Calculated properties

Compound	Space group	Functional	Result
monoclinic Rb₂PbP₂O₇	C2/c	r2SCAN	⟨q_Bader⟩(Rb) 0.89 e; ⟨q_Bader⟩(Pb) 1.56 e; ⟨q_Bader⟩(P) 3.84 e; ⟨q_Bader⟩(O) -1.57 e
monoclinic Ca₂ZrMoO₆	P2₁/c	r²SCAN+U	⟨q_Bader⟩(Ca) 1.60 e; ⟨q_Bader⟩(Zr) 2.63 e; ⟨q_Bader⟩(Mo) 2.36 e; ⟨q_Bader⟩(O) -1.36 e